Within HSE06, orthorhombic AuLaSnZn2 (Imm2, no. 44) is found to have a computed band gap E_g of 0.00 eV.
K4SnPbSe2Te2 (Pm) was studied in PET-OMat-S+D3(BJ) (machine-learned potential), where its atomic volume equals 39.2 Å^3/atom.
Within r2SCAN+D4, tetragonal BaCu2F2S2Sr (P4mm, no. 99) is found to have an effective mass of electrons of 0.52 m₀.
Within r2SCAN, Ti2VSi3 (Amm2) (at 8 GPa) is found to have a lattice parameter a of 3.522 angstrom, a cell length b of 3.691 angstrom, a c-axis length of 12.20 angstrom, a crystal density of 4.836 g/cm^3, an avg. NN distance r_NN of 2.554 angstrom and a minimum first-shell distance around Ti of 2.551 angstrom.
tetragonal Cr5W3 (P4/mmm, no. 123) (on the lattice of V3Cr5) was studied in mBEEF, where its electronic DOS in a window of about ±0.2 eV centered on the Fermi energy equals 0.526 states/eV per atom.
Zr2MgIn (Cmmm) was studied in PBEsol, where its computed band gap E_g equals 0.00 eV.
monoclinic Ag2AsBiO6 (C2, no. 5) (+2.4% uniaxial strain along [100]) was studied in optPBE-vdW (remark: without LO-TO splitting), where its top zone-centre optical mode equals 577 1/cm.
tetragonal GeO4Zr (I-4m2, no. 119) was studied in PBEsol, where its ε_s equals 13.4.
tetragonal BiIn (P4/nmm, no. 129) (+1.5% shear strain between [100] and [001]) was studied in HSEsol, where its computed band gap E_g equals 0.00 eV.
tetragonal CoNiTa4 (I422, no. 97) was studied in PET-OMat-S (machine-learned potential), where its atomic volume equals 15.6 Å^3/atom.
cubic Ga7Zn (Fm-3m, no. 225) was studied in PET-OMat-S (machine-learned potential), where its formation energy equals 0.04 eV atom⁻¹.
rhombohedral As2Ga3InSb2 (R3m, no. 160) (+1.5% biaxial strain in the (11-20) plane) was studied in PBEsol, where its strain energy E_s equals 4.277 meV per atom and its half-trace of the in-plane stress tensor (compression negative) equals 1.666 GPa.